Simulation summary

rhodium silicide [Pnma], He diffusing interstitially, He replacing Si by kick-out, maximum-energy transition state for migration along [010], coordination of He: 4 Si + 5 Rh, host Si shifted off lattice sites; r2SCAN; lower vibrational energy ħω of He perpendicular to the migration path (host atoms fixed): 68 meV; energy ħω of the higher of the two He modes transverse to the diffusion path (frozen lattice): 82 meV
trinickel aluminide [Pm-3m], He at a vacancy trap on the Al sublattice, He in 12-fold Ni coordination; r2SCAN (remark: run without spin, though r2SCAN would give the crystal moments); He LVM energy (lowest of 3 modes, fixed host): 49 meV; second-lowest of the three local vibrational mode energies of He (host atoms fixed): 49 meV; ħω_max of the three He modes (fixed host): 49 meV